First-principles data

compound; system; method; remark; shortest bond length between an N atom of the adsorbate and an Zn atom of the surface [Å]; closest H···O hydrogen-bonding contact, adsorbate N-H as donor [Å]; largest-magnitude change in C-N bond length on adsorption (signed) [Å]; largest-magnitude change in N-H bond length on adsorption (signed) [Å]; largest-magnitude change in C-H bond length on adsorption (signed) [Å]
HNMe2 adsorbed on bare amorphous InGaZnO4; coverage 0.86 per nm², intact; r2SCAN+rVV10; one small patch, and a learned potential made the glass; 2.04; 2.04; 0.026; 0.017; -0.010